Calculated properties

Calculations on Zn substituting for Li in rock-salt LiCl (Fm-3m) (1 in 27) with DFT-LDA (remark: doubtful: it includes the strain energy of another functional's geometry) yield a substitution energy of 4.1 eV.